Computed values

crystal & symmetry & system & functional & remark & result \\
\hline
a free-standing (001) film of 6 cation layers cut from antipolar orthorhombic (Pbca) Hf0.5Zr0.5O2 & - & indexed on a 10.0 × 5.2 × 5.1 Å cell, Hf and Zr in alternate planes, bare, doped with 1 Si for Hf per 53 Å² cell, dopants in the outermost cation layer & LDA on r²SCAN+rVV10 geometries & the same calculation in r2SCAN+rVV10 missed its lab check & dopant segregation energy referenced to the film's central layers (negative when segregation is favoured) -2.239 eV per Si \\
amorphous Ga2O3 & - & Ga atom (neighbours O at 1.88, 1.88, 2.04 and 2.05 Å; H at 1.55 Å; nearest metal Ga at 2.89 Å; 1.55 Å from the defect) at an O vacancy holding one H (charge -1; as H on metal; the missing O was bonded to 3 Ga; nearest metals Ga at 1.5 Å, Ga at 1.8 Å, Ga at 2.2 Å, Ga at 3.3 Å and Ga at 3.4 Å) & r2SCAN & not checked against measurements; a learned potential made the glass; metals trap two of the electrons; without the cell's charged background, about 0.2 eV higher per unit of positive charge; with the core hole its sign may differ & Ga 1s XPS binding energy shift (initial-state approximation) referenced to the mean of all Ga sites in the defect-free film -0.20 eV; change in the atom's initial-state Ga 1s binding energy on introducing the defect -0.23 eV \\
BN & F$\bar{4}$3m, No. 216 & O–C complex (O$_{\mathrm{N}}$–C$_{\mathrm{B}}$), defect charge +1, point group C3v & RPBE at r²SCAN's lattice & - & mean separation of the defect's carbon atom from 3 neighbouring nitrogen atoms 1.450 Å; mean separation of the defect's oxygen atom from 3 neighbouring boron atoms 1.538 Å \\
zinc-blende GaP & F-43m & Hg on Ga's site, charge 0, spin 1/2, about Cs symmetry, nucleus: P with 3 Ga at 2.32 to 2.35 Å and 1 Hg at 2.48 Å, 4.05 Å from the atom with the most spin, mean of 2 alike & HSE06 & probably depends on the cell's size; sensitive to the k-mesh & spin density integrated over the atom's Voronoi cell 0.057 electrons; net s-electron spin within the atom's projector augmented-wave sphere 0.001 electrons; integrated p spin density inside the atomic PAW sphere 0.035 electrons; atomic d spin population ρ$_d$ (PAW sphere) 0.001 electrons \\
bare Ni(111) surface & - & etch step CCl4(g) → CCl3 (on 3 Ni) + Cl (on 3 Ni), where the CCl3 is held only through its Cl, with no bond from its C to the surface (CCl4 breaking its C-Cl bond), simulation cell with a 0.83 nm² cross-section parallel to the surface & r²SCAN+rVV10 & not checked against measurements & binding energy of the reactant on the surface before reaction (negative if bound) -1.00 eV \\
the reaction Al(CH3)2Cl* → Al(CH3)Cl* + CH3* on Al/Rh-terminated RhAl(110) precovered with 11.9 F per nm² & - & 1.01 nm² cell & RPBE//rev-vdW-DF2 & the layer has a lower arrangement that the search missed; the saddle has no imaginary mode on a rigid slab; the surface itself rearranges; the layer rearranges into a higher form than its reference, and a lower one may exist; may include a further rebuilding of the surface; any barrier to entering the layer is left out & transition-state level on the energy profile, with the gas-phase reactant as zero -0.08 eV \\
Au located at the Σ7 (321)[$\bar{1}$11] symmetrical tilt grain boundary in body-centred cubic Mo & - & 0.93 nm² per solute atom & PBEsol & the same calculation in r2SCAN missed its lab check & lowest segregation energy, referenced to a substitutional site in bulk Mo (negative values favour segregation) -0.98 eV \\
all-amorphous Al$_2$O$_3$-on-InGaZn$_4$O$_7$ stack & - & Al atom (bonded to 4 O at 1.74 to 1.89 Å; 2.6 Å from the defect's centre; 2.2 Å into the amorphous Al2O3 from the interface) at interstitial O (charge 0; 1.4 Å into the amorphous Al2O3 from the interface) in a stack & PBEsol ΔSCF on HSE06 geometries & atoms' shifts narrowly missed their lab check; one small model of the interface; includes a wider rearrangement of the stack; atoms move off their sites; the frozen core made Al's shifts 12% off in test molecules & ΔE$_B$(Al 2p) relative to the same atom in the defect-free system -0.02 eV; Al 2p binding-energy shift excluding final-state screening, vs. the same atom with no defect -0.02 eV; final-state (screening) contribution to the Al 2p binding energy shift relative to the same atom in the defect-free structure 0.00 eV \\
saddle point for the gas-phase RhH(CO)$_4$ + In(CH$_3$)$_3$ → Rh(CH$_3$)(CO)$_4$ + InH(CH$_3$)$_2$ ligand-exchange reaction & - & on the singlet surface & ωB97X-D3(BJ) & - & modulus of the imaginary frequency ω‡ 152 1/cm; overall charge on the first reactant's atoms by Hirshfeld (stockholder) partitioning 0.40 e \\
amorphous Si$_3$N$_4$ surface bearing 4.3 F nm⁻² and 4.3 NH nm⁻² & - & Al atom (bonded to 2 C and Cl, and to N of the surface) of intact adsorbed AlMe2Cl, θ = 0.86 nm⁻² & r²SCAN ΔSCF on r²SCAN+rVV10 geometries & not checked against measurements; one small patch, and a learned potential made the glass; the surface is metastable, as it has a lower form & Al 2p3/2 XPS chemical shift vs. gas-phase Al(CH3)2Cl (its Al bonded to 2 C and Cl) -2.67 eV; initial-state Al 2p3/2 CLS vs. Al bonded to 2 C and Cl in gas-phase AlMe2Cl -1.46 eV; final-state (screening) contribution to the Al 2p3/2 core-level shift relative to Al bonded to 2 C and Cl in gaseous AlMe2Cl -1.21 eV \\
clean monoclinic ZrO$_2$($\bar{1}$11) slab & - & Cl atom (bonded to Mo, and to Zr of the surface; Cl-Mo 2.70 Å, Cl-surface Zr 2.56 Å) of intact adsorbed MoOCl4, θ = 0.75 nm⁻² & r²SCAN+rVV10 & partly dissociated, with a bond stretched by over 18% & Δz above the uppermost heavy atom of the adsorbate-free surface 1.7 Å \\
missing aluminum atom near the interface of Al$_{0.25}$Ga$_{0.75}$N coherently grown on GaN(0001) & - & 4.2 Å from interface 1 toward the Al$_{0.25}$Ga$_{0.75}$N interior, Ga-face ((0001)) GaN abutting Al$_{0.25}$Ga$_{0.75}$N, 4 N neighbour shell & HSE06 & one site in one model; the defect moves or rebonds away from this site; this method missed its lab check & U_eff = E(q+1) + E(q−1) − 2E(q) at q = +3 0.81 eV \\
SiC & F$\bar{4}$3m, No. 216 & V_C defect at the 90° Shockley partial with Si core, Burgers vector 1/6⟨112⟩, line along ⟨110⟩, glide plane (111), core structure: glide set, with the double-period reconstruction, one defect per 12.3 Å of line & dielectric-dependent r²SCAN hybrid on r²SCAN geometries & the same calculation in r2SCAN missed its lab check in Si & segregation energy to the dislocation for charge state +2, sign chosen so that positive means attraction 1.36 eV \\
corundum (Al$_2$O$_3$) & - & H–Zn complex (H$_{\mathrm{i}}$–Zn$_{\mathrm{Al}}$), net magnetization 0 μB (q = 0), 1 μB (q = -1), metastable geometry for q = -1 & DD-r²SCAN & one charge is never the lowest (negative U); one vibration describes it poorly; the carrier changes its orbital on the way; from an extrapolated curve; such barriers missed their lab check, and real ones can be far lower & E$_b$,n (classical, CC diagram, q = 0 before capture) 0.54 eV; Marcus-theory energy barrier to electron capture, initial charge 0 0.36 eV \\
H interstitial close to the Ge(110)/GeO$_2$ interface & - & site in a-GeO$_2$ at 1.3 Å from interface no. 2, coordinated by 1 O in the +1 state and by 1 O in the -1 state & HISS & one site in one model; one charge is only metastable; its rebonding leaves an atom further out short of a bond; the H stays a proton, with its electrons on the stack's own atoms; the same calculation in HSE06 missed its lab check & Fermi energy relative to the Ge VBM at which charge states +1 and 0 are equally stable 1.16 eV \\
Ta substituting for Ti at the (113) twin boundary in C54 TiSi2 & - & substituting on the most compressed Ti site, one solute atom per 0.72 nm², with a the shortest axis and c the longest & r2SCAN & not checked against measurements & solute binding energy relative to a substitutional site in bulk TiSi$_2$, negative if bound 0.17 eV \\